Computed values

zinc-blende GaAs (space group F-43m), Se on As's site next to interstitial H, charge 0, atom: Se with 3 Ga at 2.49 Å, part of the defect
functional: r²SCAN
Bader charge of Se (ground state): -0.71 e

2H-tungsten(IV) selenide, niobium–vacancy defect pair (Nb_W–V_Se), 2H polytype, experimental lattice constants, charge state -1
functional: r²SCAN
Bader charge of Se (mean over 2 atoms 4.1 Å from the defect's centre): -0.57 e
Bader charge of W (mean over 2 atoms 4.2 Å from the defect's centre): 1.06 e